{"compound": "alpha-quartz silicon(IV) oxide", "system": "complex formed by F at the O position and an O-site vacancy (F_O–V_O), charge 0, spin 1/2, about C1 symmetry, nucleus: O with 2 Si at 1.61 to 1.62 Å, 3.19 Å from the atom with the most spin", "method": "HSE06", "¹⁷O isotropic hyperfine coupling constant [MHz]": -19.0, "¹⁷O axial hyperfine parameter b with A∥ = a + 2b [MHz]": -2.15, "electric quadrupole interaction constant eQV_zz/h of O-17 [MHz]": -5.48, "EFG asymmetry (V_xx − V_yy)/V_zz": 0.18, "net spin within the atom's Voronoi cell [electrons]": 0.033, "spin-up minus spin-down s occupation in the atom's PAW sphere [electrons]": 0.002}